Within DFT (r2SCAN), LiMoO3 (space group R3c) is found to have a spectral width of the transparent region above the lowest plasmon frequency of 1.20 eV, a photon-energy span of the hyperbolic band of 0.01 eV, a C* (CIE L*C*h) of 42, a CIE L* of 41, a colour coordinate a* of 41 and a color coordinate b* of 7.
CsScI3 (space group P63/mmc) was studied in r²SCAN+rVV10, where its spectral width of the transparent region above the lowest plasmon frequency equals 2.68 eV, its smallest principal value of ħω_p equals 0.85 eV, its flat-surface absorptance averaged over the solar spectrum equals 83 % and its LSPR quality factor −ε′/ε″ (λ = 633 nm) equals 0.00.
NaB2P2 (space group Pmm2) was studied in DFT (r2SCAN), where its spectral width of the transparent region above the lowest plasmon frequency equals 0.24 eV, its photon-energy span of the hyperbolic band equals 1.07 eV, its C* (CIE L*C*h) equals 54, its CIE L* equals 52, its colour coordinate a* equals 52 and its color coordinate b* equals 15.
NaSn2As2 (space group R-3m) was studied in r²SCAN+rVV10, where its spectral width of the transparent region above the lowest plasmon frequency equals 0.18 eV, its photon-energy span of the hyperbolic band equals 0.06 eV, its C* (CIE L*C*h) equals 2, its CIE L* equals 71, its colour coordinate a* equals -2 and its color coordinate b* equals 0.00.
Within DFT (r2SCAN), WI2F6 (space group Fmmm) is found to have a spectral width of the transparent region above the lowest plasmon frequency of 1.77 eV, a photon-energy span of the hyperbolic band of 3.85 eV, a C* (CIE L*C*h) of 0.00, a CIE L* of 66, a colour coordinate a* of 0.00 and a color coordinate b* of 0.00.
CaPb2AuO6 (space group Cmmm) was studied in DFT (r2SCAN), where its spectral width of the transparent region above the lowest plasmon frequency equals 0.94 eV, its photon-energy span of the hyperbolic band equals 0.64 eV, its C* (CIE L*C*h) equals 7, its CIE L* equals 50, its colour coordinate a* equals 1 and its color coordinate b* equals -7.
KTa3S6 (space group R-3) was studied in r²SCAN+rVV10, where its spectral width of the transparent region above the lowest plasmon frequency equals 0.00 eV, its photon-energy span of the hyperbolic band equals 0.82 eV, its C* (CIE L*C*h) equals 39, its CIE L* equals 68, its colour coordinate a* equals 1 and its color coordinate b* equals 39.
CaTaN2 (space group P63/mmc) was studied in DFT (r2SCAN), where its spectral width of the transparent region above the lowest plasmon frequency equals 0.17 eV, its photon-energy span of the hyperbolic band equals 0.22 eV, its CIE L* equals 57, its colour coordinate a* equals -4, its color coordinate b* equals -11 and its smallest principal value of ħω_p equals 2.03 eV.
Within DFT (r2SCAN), KBi (space group P4/mmm) is found to have a spectral width of the transparent region above the lowest plasmon frequency of 0.00 eV, a photon-energy span of the hyperbolic band of 1.55 eV, a C* (CIE L*C*h) of 1, a CIE L* of 79, a colour coordinate a* of -1 and a color coordinate b* of 0.00.
Within DFT (r2SCAN), K6HCl3 (space group R3m) is found to have a spectral width of the transparent region above the lowest plasmon frequency of 3.18 eV, a photon-energy span of the hyperbolic band of 0.43 eV, a C* (CIE L*C*h) of 82, a CIE L* of 51, a colour coordinate a* of 21 and a color coordinate b* of 79.
LiC8 (space group R3m) was studied in r²SCAN+rVV10, where its spectral width of the transparent region above the lowest plasmon frequency equals 0.99 eV, its photon-energy span of the hyperbolic band equals 1.89 eV, its C* (CIE L*C*h) equals 69, its CIE L* equals 81, its colour coordinate a* equals -16 and its color coordinate b* equals 67.
Sr2W2O3N3 (space group R-3m) was studied in DFT (r2SCAN), where its spectral width of the transparent region above the lowest plasmon frequency equals 0.05 eV, its photon-energy span of the hyperbolic band equals 0.00 eV, its C* (CIE L*C*h) equals 7, its CIE L* equals 54, its colour coordinate a* equals -1 and its color coordinate b* equals -7.
Within r²SCAN+rVV10, WOBr2 (space group C2/m) is found to have a spectral width of the transparent region above the lowest plasmon frequency of 0.64 eV, a photon-energy span of the hyperbolic band of 2.04 eV, a C* (CIE L*C*h) of 27, a CIE L* of 63, a colour coordinate a* of 4 and a color coordinate b* of 27.
Within r²SCAN+rVV10, Ca2InS3 (space group I4/mmm) is found to have a spectral width of the transparent region above the lowest plasmon frequency of 0.95 eV, a photon-energy span of the hyperbolic band of 1.32 eV, a C* (CIE L*C*h) of 16, a CIE L* of 44, a colour coordinate a* of -3 and a color coordinate b* of -15.
AlB2-type BaGa2 was studied in r²SCAN+rVV10, where its spectral width of the transparent region above the lowest plasmon frequency equals 0.00 eV, its photon-energy span of the hyperbolic band equals 0.00 eV, its C* (CIE L*C*h) equals 20, its CIE L* equals 61, its colour coordinate a* equals 7 and its color coordinate b* equals -18.
Within r²SCAN+rVV10, NaCaTa2N4 (space group R-3m) is found to have a spectral width of the transparent region above the lowest plasmon frequency of 0.91 eV, a photon-energy span of the hyperbolic band of 0.00 eV, a C* (CIE L*C*h) of 16, a CIE L* of 55, a colour coordinate a* of -4 and a color coordinate b* of -15.